DFT results

Calculations on YSi in Cmcm with PBEsol + defect scattering theory (remark: not checked against measurements; this defect holds the excess only above a site fraction of about 2e-15 at 400 °C) yield a ρ_0 per at.% of excess Si, dilute limit, excess accommodated by off-center Si_Y antisites of 46.8 μΩ cm. With r2SCAN + defect scattering theory, we obtain for tetragonal MoSi2 (molybdenum disilicide) in I4/mmm (remark: not checked against measurements; only the initial slope, as a whole at.% may add far less) a dilute-limit residual resistivity increase per at.% of excess Si, off-stoichiometry accommodated by vacancies on the Mo sublattice of 123 μΩ cm.